First-principles data

optPBE-vdW gives Nb4SiGe3Se4 (No. 121) a density of states within about 0.4 eV of the Fermi level of 0.476 states/eV per atom. LDA (VWN) predicts that ScCu2Au2Sn (Imm2) has a density of states within about 0.4 eV of the Fermi level of 0.527 states/eV per atom. LDA gives Sc2Ag2AlIn (Pm) a density of states within about 0.4 eV of the Fermi level of 0.705 states/eV per atom. AM05 predicts that Co6In2CN (No. 225) has a density of states within about 0.4 eV of the Fermi level of 0.929 states/eV per atom, a spin polarisation near the Fermi level of -18.63 %, a largest spin moment on one atom of 0.696 μB and an energy of mixing from Co3InN and Co3InC in the Pm-3m structure of 11.57 meV/atom. r²SCAN predicts that Al5InAs6 (No. 162) has a density of states within about 0.4 eV of the Fermi level of 0.278 states/eV per atom, a highest zone-centre vibration of the computed cell of 359.8 cm⁻¹ and an energy of mixing from AlAs and InAs in the P63/mmc structure of 36.34 meV/atom. SCAN+rVV10 predicts that W4AlB (No. 97) has a density of states within about 0.4 eV of the Fermi level of 0.561 states/eV per atom and an energy of mixing from W2B and W2Al in the I4/mcm structure of 100.8 meV/atom. MS-B86bl gives Ag4CuAu3Bi4 (No. 121) a density of states within about 0.4 eV of the Fermi level of 0.311 states/eV per atom. HISS predicts that FrPtH2 (Cmcm) has a density of states within about 0.4 eV of the Fermi level of 0.151 states/eV per atom.